{"formula": "the aqueous cleavage of the Ga-N bond of GaCl2(H2O)-NH2 (a cluster model of GaN) by H3PO4", "case": "3 further explicit waters, etchant at 1 mol/L, a path on which the metal first binds the new group", "xc": "PBE0-D3(BJ)/SMD//B3LYP-D4", "remark": "this method missed its lab check; includes the metal's uptake of water; the metal may hold too few waters", "Gibbs free energy of association of the separated reactants into the reactant complex at 25 °C [kJ mol⁻¹]": 10.8, "free energy at 25 °C of the intermediate with the bond unbroken and a new non-aqua ligand on the metal centre, relative to the isolated reactants [kJ mol⁻¹]": -13.7, "ΔG of TS2 vs. separated reactants (Ga–N cleavage, 25 °C) [kJ mol⁻¹]": 48.8, "ΔG of the product complex vs. separated reactants (25 °C) [kJ mol⁻¹]": -21.7}
{"formula": "aqueous cleavage of the Si-Si bond of Si(AsH2)(SiH3)(OH)-SiH3 (a cluster model of silicon with arsenic) by HF2⁻", "case": "3 further explicit waters, etchant at 1 mol/L, associative path", "xc": "PBE0-D3(BJ)/SMD//B3LYP-D4", "remark": "this method missed its lab check", "Gibbs free energy of association of the separated reactants into the reactant complex at 25 °C [kJ mol⁻¹]": 17.8, "ΔG‡(TS1) vs. separated reactants (Si–F formation, 25 °C) [kJ mol⁻¹]": 57.0, "Gibbs free energy of the first intermediate (adduct) relative to the separated reactants at 25 °C [kJ mol⁻¹]": 35.4, "Gibbs free energy of TS2 (Si–Si bond cleavage) relative to the separated reactants at 25 °C [kJ mol⁻¹]": 76.9, "Gibbs free energy of the second intermediate (bond cleaved, new group on the central atom) relative to the separated reactants at 25 °C [kJ mol⁻¹]": 64.8, "ΔG of the product complex vs. separated reactants (25 °C) [kJ mol⁻¹]": -62.8}
{"formula": "aqueous-phase oxidation by peroxyacetic acid of the Si-Si bond in silicon modeled as a SiH(OH)₂-SiH₃ cluster", "case": "3 further explicit waters, etchant at 1 mol/L, multistep oxidation", "xc": "PBE0-D3(BJ)/SMD//B3LYP-D4", "remark": "this method missed its lab check", "Gibbs free energy of association of the separated reactants into the reactant complex at 25 °C [kJ mol⁻¹]": 13.7, "Gibbs energy of the addition intermediate at 25 °C measured from the isolated reactants [kJ mol⁻¹]": 64.0, "Gibbs energy at 25 °C of the second activated complex (formation of Si–O, scission of Si–Si and O–O, transfer of hydrogen) taking the separated reactants as zero [kJ mol⁻¹]": 62.2, "ΔG of the product complex vs. separated reactants (25 °C) [kJ mol⁻¹]": -522.3}
{"formula": "H₂PO₄⁻-induced splitting of Sn(OH)₃-OSn(OH)₃ (SnO₂ model cluster) at its Sn–O bond under aqueous conditions", "case": "3 further explicit waters, etchant at 1 mol/L, a path on which the metal first binds the new group", "xc": "PBE0-D3(BJ)/SMD//B3LYP-D4", "remark": "this method missed its lab check; includes the metal's uptake of water; the metal may hold too few waters; forms with a further bridge, which can be much lower, were left out", "Gibbs free energy of association of the separated reactants into the reactant complex at 25 °C [kJ mol⁻¹]": -50.0, "ΔG‡(TS1) vs. separated reactants (Sn–O formation, 25 °C) [kJ mol⁻¹]": -40.0, "free energy at 25 °C of the intermediate with the bond unbroken and a new non-aqua ligand on the metal centre, relative to the isolated reactants [kJ mol⁻¹]": -92.8, "ΔG of TS2 vs. separated reactants (Sn–O cleavage, 25 °C) [kJ mol⁻¹]": -54.8, "ΔG of the product complex vs. separated reactants (25 °C) [kJ mol⁻¹]": -65.4}
{"formula": "Si–O bond cleavage in Si(OH)₂F-OSi(OH)₃ (a cluster model of SiO₂) by HF together with H₃O⁺ in aqueous solution", "case": "3 further explicit waters, etchant at 1 mol/L, its parts already together, associative path", "xc": "PBE0-D3(BJ)/SMD//B3LYP-D4", "remark": "this method missed its lab check", "Gibbs free energy of association of the separated reactants into the reactant complex at 25 °C [kJ mol⁻¹]": 17.6, "ΔG‡(TS1) vs. separated reactants (Si–F formation + H transfer, 25 °C) [kJ mol⁻¹]": 39.0, "Gibbs free energy of the first intermediate (adduct) relative to the separated reactants at 25 °C [kJ mol⁻¹]": 30.0, "relative Gibbs energy of TS2 (hydrogen transfer, 25 °C, separated reactants as zero) [kJ mol⁻¹]": 32.3, "ΔG(IM2) relative to isolated reactants (adduct, T = 25 °C) [kJ mol⁻¹]": 31.9, "ΔG‡ for Si-O bond cleavage via TS3 measured from the separated reactants at 25 °C [kJ mol⁻¹]": 39.6}
{"formula": "aqueous-phase scission of the silicon–oxygen bond in Si(OH)₂F-OSiH₃ (a molecular model for SiO₂) by HF", "case": "3 further explicit waters, etchant at 1 mol/L, associative path", "xc": "ωB97M-V/SMD//B3LYP-D4", "remark": "this method missed its lab check", "Gibbs free energy of association of the separated reactants into the reactant complex at 25 °C [kJ mol⁻¹]": 17.5, "free energy of TS1 with respect to the isolated reactants at 25 °C (Si–F formation with 2 H transfers) [kJ mol⁻¹]": 40.9, "Gibbs free energy of the first intermediate (adduct) relative to the separated reactants at 25 °C [kJ mol⁻¹]": 26.8, "ΔG(IM2) relative to isolated reactants (adduct, T = 25 °C) [kJ mol⁻¹]": 33.8, "ΔG‡ for Si-O bond cleavage via TS3 measured from the separated reactants at 25 °C [kJ mol⁻¹]": 38.6, "ΔG of the product complex vs. separated reactants (25 °C) [kJ mol⁻¹]": 14.5}
{"formula": "Si-H bond cleavage in Si(GeH₃)₂(SiH₃)-H (SiGe cluster model) by aqueous HF", "case": "3 further explicit waters, etchant at 1 mol/L, associative path", "xc": "ωB97M-V/SMD//B3LYP-D4", "remark": "this method missed its lab check", "Gibbs free energy of association of the separated reactants into the reactant complex at 25 °C [kJ mol⁻¹]": 26.2, "Gibbs energy of the addition intermediate at 25 °C measured from the isolated reactants [kJ mol⁻¹]": 84.3, "Gibbs free energy ΔG at 25 °C of the second transition state, in which the Si–H bond breaks and hydrogen is transferred, referenced to infinitely separated reactants [kJ mol⁻¹]": 89.5, "ΔG of the product complex vs. separated reactants (25 °C) [kJ mol⁻¹]": -28.9}
{"formula": "aqueous Si–N hydrolysis of the Si(NH₂)₂F-N(SiH₃)₂ cluster model of SiN_x with water as the attacking species", "case": "3 further explicit waters, in pure water, associative path", "xc": "LC-ωPBE-D3(BJ)/SMD//B3LYP-D4", "remark": "this method missed its lab check", "Gibbs free energy of association of the separated reactants into the reactant complex at 25 °C [kJ mol⁻¹]": 21.2, "Gibbs free energy of the first intermediate (adduct) relative to the separated reactants at 25 °C [kJ mol⁻¹]": 46.7, "TS2 free energy vs. free reactants (3 H transfers, 25 °C) [kJ mol⁻¹]": 62.4, "ΔG(IM2) relative to isolated reactants (adduct, T = 25 °C) [kJ mol⁻¹]": -15.0, "Gibbs energy ΔG of transition state 3 (hydrogen transfer step) with respect to infinitely separated reactants at 25 °C [kJ mol⁻¹]": 21.7, "ΔG(INT3, adduct) vs. separated reactants at 25 °C [kJ mol⁻¹]": 18.4}
{"formula": "HF attack on Si(OH)₃-CH₂SiH₃ (a cluster representing SiC or SiCO) in water leading to Si–C cleavage", "case": "2 further explicit waters, etchant at 1 mol/L, dissociative path", "xc": "PBE0-D3(BJ)/SMD//B3LYP-D4", "remark": "this method missed its lab check", "Gibbs free energy of association of the separated reactants into the reactant complex at 25 °C [kJ mol⁻¹]": 17.5, "Gibbs energy of the first transition state relative to the separated reactants (Si-C breaks and 2 H transfers, 25 °C) [kJ/mol]": 153.3, "ΔG(intermediate) vs. separated reactants (bond broken, site left vacant, 25 °C) [kJ mol⁻¹]": 114.9, "Gibbs free energy of TS2 (Si–F bond formation and 2 H transfers) relative to the separated reactants at 25 °C [kJ mol⁻¹]": 142.3, "ΔG of the product complex vs. separated reactants (25 °C) [kJ mol⁻¹]": -78.1}
{"formula": "the aqueous cleavage of the Ge-Ge bond of Ge(GeH3)(OH)2-GeH3 (a cluster model of germanium) by OH⁻", "case": "3 further explicit waters, etchant at 1 mol/L, associative path", "xc": "ωB97M-V/C-PCM//B3LYP-D4", "remark": "this method missed its lab check", "Gibbs free energy of association of the separated reactants into the reactant complex at 25 °C [kJ mol⁻¹]": 5.5, "ΔG‡(TS1) vs. separated reactants (Ge–O formation + H transfer, 25 °C) [kJ mol⁻¹]": 31.2, "Gibbs free energy of the first intermediate (adduct) relative to the separated reactants at 25 °C [kJ mol⁻¹]": 16.0, "Gibbs free energy of TS2 (Ge–Ge bond cleavage) relative to the separated reactants at 25 °C [kJ mol⁻¹]": 38.1, "Gibbs free energy of the second intermediate (bond cleaved, new group on the central atom) relative to the separated reactants at 25 °C [kJ mol⁻¹]": 31.5, "Gibbs energy ΔG of transition state 3 (hydrogen transfer step) with respect to infinitely separated reactants at 25 °C [kJ mol⁻¹]": 60.4}
{"formula": "aqueous SiH(SiH₃)₂-H + H2O reaction (Si-H cleavage, Si cluster model)", "case": "3 further explicit waters, in pure water, associative path", "xc": "ωB97M-V/SMD//B3LYP-D4", "remark": "this method missed its lab check", "Gibbs free energy of association of the separated reactants into the reactant complex at 25 °C [kJ mol⁻¹]": 22.4, "Gibbs energy of the addition intermediate at 25 °C measured from the isolated reactants [kJ mol⁻¹]": 123.6, "relative Gibbs free energy of transition state 2 at 25 °C (Si–H bond cleavage plus 2 H transfers, separated reactants = 0) [kJ mol⁻¹]": 127.8, "ΔG of the product complex vs. separated reactants (25 °C) [kJ mol⁻¹]": -23.2}
{"formula": "aqueous cleavage of the Si-Si bond of SiH-Si under the dimer of a nine-atom cage cut from Si(100) and capped with H (a cluster model of silicon) by water", "case": "3 further explicit waters, in pure water, direct path with no adduct", "xc": "ωB97M-V/SMD//B3LYP-D4", "remark": "this method missed its lab check", "Gibbs free energy of association of the separated reactants into the reactant complex at 25 °C [kJ mol⁻¹]": 22.6, "Gibbs energy of the first transition state relative to the separated reactants (Si-O forms, Si-Si breaks and 2 H transfers, 25 °C) [kJ/mol]": 128.7, "intermediate free energy referenced to the free reactants (bond broken, entering group bonded to the centre, 25 °C) [kJ mol⁻¹]": 107.7, "TS2 free energy vs. free reactants (2 H transfers, 25 °C) [kJ mol⁻¹]": 109.6, "ΔG of the product complex vs. separated reactants (25 °C) [kJ mol⁻¹]": -34.6}